| Compound | Space group | Method | Result |
|---|---|---|---|
| InAg3F7 | C2/c | HSE06 hybrid DFT | theoretical bandgap 1.66 eV |
| ordered Sn0.25Ge0.5Si0.25 | I-42d | DFT (PBEsol) | D_calc 4.95 g/cc; energy above the lowest-energy combination of other phases 42 meV per atom |
| Mn24HfSi7O32F16 | Cm | r2SCAN+U | net spin moment 0.00 μ_B/atom |
| Sc3NbO | Pm-3m | r2SCAN meta-GGA | elongation ratio of the Wulff shape 1; particle flatness (Wulff model) 1; ⟨γ⟩_Wulff 1.375 J m⁻²; E_f of a 5 nm nanoparticle -0.964 eV per atom |